[r2SCAN+rVV10 on rescaled r2SCAN geometries] Ta (Im-3m), Cl trapped at a vacancy, Cl next to 5 Ta, including the vacancy's formation, Cl taken from Cl2 gas (remark: not checked against measurements): heat of solution without zero-point correction = 1.34 eV, solution energy with zero-point vibrational energy (ZPVE) evaluated at the r2SCAN level = 1.37 eV
[DFT-r2SCAN] tantalum carbide (TaC) (No. 225), Agᵢ (remark: not checked against measurements; it pushes an atom of C off its site): impurity formation energy of Ag with μ_Ag = E_bulk(Ag) = 10.76 eV
[PBEsol on r2SCAN geometries] CuAl₂ intermetallic (No. 140), Co_Cu (remark: not checked against measurements): E_sol(Co), μ_Co = E_bulk(Co), μ_Cu = E_bulk(Cu) = -0.74 eV
[DFT-r2SCAN] excess Sb atom in non-crystalline Al₂O₃, charge state +1, EF at midgap, averaged over the lowest-energy site of each cell (remark: not checked against measurements; a learned potential made the glass): solution energy with bulk antimony as the reference state = 2.83 eV, E_sol (ref. free Sb atom) = 0.29 eV
[RPBE on r2SCAN geometries] excess Ir atom in non-crystalline Mo₂C, largest-void insertion with ionic relaxation, mean of the per-site values (remark: not checked against measurements; a learned potential made the glass): solution energy with bulk iridium as the reference state = 0.81 eV
[DD-PBE0 on r2SCAN geometries] extra Co atom in porous organosilicate dielectric (SiCOH) with 2 CH3 : 3 Si, charge state +2, EF at midgap, averaged over the lowest-energy site of each cell (remark: not checked against measurements; the glass is a bond-switching model): E_sol (ref. free Co atom) = -1.37 eV
[RPBE on r2SCAN geometries] tantalum carbide (Ta₂C) (No. 164), Ni_C, element-rich limits at μi = μi(pure element) or where a vacancy formation energy reaches zero, other compounds neglected (remark: not checked against measurements): defect formation energy of dissolved Ni, Ta-rich chemical potentials, bulk Ni reference = 3.26 eV, defect formation energy of dissolved Ni, C-rich chemical potentials, bulk Ni reference = 5.25 eV
[PBE0-D3(BJ) on r2SCAN+rVV10 geometries] vitreous Al₃O₃N, one H2 molecule, lowest-energy solute site in one amorphous cell, centred 2.11 Å from the nearest atom of the solute-free host, minimum solute–host separation r(H–Al) = 2.10 Å (remark: not checked against measurements; a learned potential made the glass; for the intact gas, which may also react with the glass): E_sol (vs. free gas, < 0 if bound) = 0.25 eV
[DD-PBE0 on r2SCAN geometries] excess Ru atom in non-crystalline Zn₂SiO₄, charge state +3, EF at midgap, averaged over the lowest-energy site of each cell (remark: not checked against measurements; a learned potential made the glass): E_sol (ref. free Ru atom) = -4.29 eV
[RPBE on r2SCAN geometries] Ir (Fm-3m), Fe on Ir's site (remark: not checked against measurements): impurity formation energy of Fe with μ_Fe = E_bulk(Fe) = -0.37 eV
[DD-PBE0 on r2SCAN geometries] interstitial Na atom in hydrogenated amorphous carbon (a-C:H) containing 36 at.% H, charge state +1, EF at midgap, averaged over the lowest-energy site of each cell (remark: not checked against measurements; the glass is a bond-switching model): E_sol (ref. free Na atom) = -0.78 eV
[r2SCAN on r2SCAN+rVV10 geometries] sp²-bonded amorphous BN, one Ar atom, lowest-energy solute site in one amorphous cell, centred 3.17 Å from the nearest atom of the solute-free host, minimum solute–host separation r(Ar–B) = 3.17 Å (remark: not checked against measurements; the glass is a bond-switching model): E_sol (vs. free gas, < 0 if bound) = -0.11 eV
[DFT-r2SCAN] excess Sn atom in non-crystalline SiO₂, charge state +1, EF at midgap, averaged over the lowest-energy site of each cell (remark: not checked against measurements; a learned potential made the glass): solution energy with bulk tin as the reference state = 2.10 eV, E_sol (ref. free Sn atom) = -1.03 eV
[r2SCAN on r2SCAN+rVV10 geometries] a-SiCN:H with 39 at.% H (modeled as Si₃₆N₂₂C₂₈H₅₄), one Kr atom, lowest-energy solute site in one amorphous cell, centred 2.71 Å from the nearest atom of the solute-free host, minimum solute–host separation r(Kr–H) = 2.75 Å (remark: not checked against measurements; the glass is a bond-switching model): E_sol (vs. free gas, < 0 if bound) = -0.01 eV
[PBEsol on r2SCAN geometries] an extra Ta atom in amorphous Ru50Ta50, relaxed from the largest voids, mean over sites (remark: not checked against measurements; a learned potential made the glass): solution energy with bulk tantalum as the reference state = 0.59 eV, saddle-point solution energy of the lowest-barrier hop vs. bulk Ta = 1.88 eV
[PBEsol on r2SCAN geometries] titanium nitride (Ti₂N) (No. 136), Ta_Ti, element-rich limits at μi = μi(pure element) or where a vacancy formation energy reaches zero, other compounds neglected (remark: not checked against measurements): defect formation energy of dissolved Ta, Ti-rich chemical potentials, bulk Ta reference = 0.66 eV, defect formation energy of dissolved Ta, N-rich chemical potentials, bulk Ta reference = -1.55 eV